Simulation summary

Crystal & Symmetry & System & Functional & Result \\
\hline
monoclinic Ba(SCN)Cl & P2$_{1}$/m & 300 K & r2SCAN & lattice thermal conductivity within one 100 nm grain (b) 1.3 W/(m K) \\
Cs2Al2O(PO4)2 & P-1 & at 300 K & r2SCAN & lattice thermal conductivity within one 100 nm grain (a) 1.7 W/(m K); lattice thermal conductivity within one 100 nm grain (b) 1.8 W/(m K) \\
rhombohedral BSeF & R3m & 600 K & r²SCAN+rVV10 & lattice thermal conductivity within one 100 nm grain (a) 6.8 W/(m K); lattice thermal conductivity within one 100 nm grain (b) 6.8 W/(m K) \\
Ba2CaB6O12 & R-3c & at 300 K & r2SCAN & lattice thermal conductivity within one 100 nm grain (a) 2.1 W/(m K); lattice thermal conductivity within one 100 nm grain (b) 2.1 W/(m K); lattice thermal conductivity within one 100 nm grain (c) 1.4 W/(m K) \\
monoclinic HgPdP$_{2}$O$_{7}$ & C2/c & 300 K & r2SCAN & lattice thermal conductivity within one 100 nm grain (a) 1.6 W/(m K); lattice thermal conductivity within one 100 nm grain (b) 1.2 W/(m K); lattice thermal conductivity within one 100 nm grain (c) 1.8 W/(m K) \\
triclinic GaPO$_{3}$S & P1 & 600 K & r2SCAN & lattice thermal conductivity within one 100 nm grain (a) 2.7 W/(m K); lattice thermal conductivity within one 100 nm grain (b) 2.8 W/(m K); lattice thermal conductivity within one 100 nm grain (c) 3.7 W/(m K) \\
GaAsO4 & C2221 & at 600 K & r2SCAN & lattice thermal conductivity within one 100 nm grain (a) 2.2 W/(m K); lattice thermal conductivity within one 100 nm grain (b) 2.2 W/(m K); lattice thermal conductivity within one 100 nm grain (c) 3.6 W/(m K) \\
orthorhombic Ca(N$_{3}$)$_{2}$ & Fddd & 300 K & r2SCAN & lattice thermal conductivity within one 100 nm grain (a) 3.3 W/(m K); lattice thermal conductivity within one 100 nm grain (b) 3.2 W/(m K); lattice thermal conductivity within one 100 nm grain (c) 1.9 W/(m K) \\
monoclinic Th(AsO$_{4}$)F & C2/m & 300 K & r2SCAN & lattice thermal conductivity within one 100 nm grain (a) 2.7 W/(m K) \\
orthorhombic TlCu$_{2}$O$_{2}$ & Imma & 300 K & r2SCAN & lattice thermal conductivity within one 100 nm grain (a) 4.0 W/(m K); lattice thermal conductivity within one 100 nm grain (b) 1.6 W/(m K); lattice thermal conductivity within one 100 nm grain (c) 1.9 W/(m K) \\
lizardite-1T (Mg$_{3}$Si$_{2}$O$_{5}$(OH)$_{4}$) & - & 300 K & r²SCAN+rVV10 & lattice thermal conductivity within one 100 nm grain (a) 16 W/(m K); lattice thermal conductivity within one 100 nm grain (b) 16 W/(m K); lattice thermal conductivity within one 100 nm grain (c) 2.0 W/(m K) \\
trigonal YCu$_{3}$(OH)$_{6}$Cl$_{3}$ & P-3m1 & 300 K & r2SCAN & lattice thermal conductivity within one 100 nm grain (c) 1.0 W/(m K) \\
trigonal CsFe(SO$_{4}$)$_{2}$ & P-3 & 300 K & r²SCAN+U & lattice thermal conductivity within one 100 nm grain (a) 1.8 W/(m K); lattice thermal conductivity within one 100 nm grain (b) 1.8 W/(m K) \\
botallackite (Cu$_{2}$(OH)$_{3}$Cl) & - & 300 K & r²SCAN+rVV10 & lattice thermal conductivity within one 100 nm grain (a) 3.3 W/(m K); lattice thermal conductivity within one 100 nm grain (b) 6.5 W/(m K); lattice thermal conductivity within one 100 nm grain (c) 1.4 W/(m K) \\
Hf(CN2)2 & Pbcn & at 300 K & r2SCAN & lattice thermal conductivity within one 100 nm grain (a) 3.0 W/(m K); lattice thermal conductivity within one 100 nm grain (b) 1.5 W/(m K); lattice thermal conductivity within one 100 nm grain (c) 1.7 W/(m K) \\
β-VO(SO$_{4}$) & - & 300 K & r²SCAN+U & lattice thermal conductivity within one 100 nm grain (a) 3.7 W/(m K); lattice thermal conductivity within one 100 nm grain (b) 4.7 W/(m K); lattice thermal conductivity within one 100 nm grain (c) 2.1 W/(m K) \\